Q: What does DFT (r2SCAN) give for MgZn3STe3 (space group Pm) (remark: doubtful: it includes the strain energy of another functional's geometry)?
A: The formation energy from the elements is -0.75 eV atom⁻¹.

Task: estimate the hybrid DFT (HSE06) result for a Te_Cu center in T′-phase lanthanum copper oxide (1 in every 5 substituted).
Answer: substitution energy E_sub 0.02 eV

Task: estimate the mBEEF result for a manganese tetraboride(010) slab (space group Pnnm) (13.3-Å-thick slab).
Answer: magnetic moment per atom 0.20 μB/atom

Q: What does hybrid DFT (HSE06) give for the (100) surface of Sn2SiGe3 (space group I-4m2) (8.4 Å film, hydrogen-capped) (remark: doubtful: this k-mesh is coarse for a metal)?
A: The CBM depth below vacuum is 3.44 eV.